DFT results

* Rh5Zn2SiB2 in P4/mbm: a learned potential, Reuss's bound at 300 K, on a structure that the potential relaxed and DFT didn't Reuss bulk modulus at 300 K by a learned potential 227.5 GPa
* Ni4BeB4 in Immm: a learned potential, Reuss's bound at 300 K, on a structure that the potential relaxed and DFT didn't Reuss bulk modulus at 300 K by a learned potential 216.3 GPa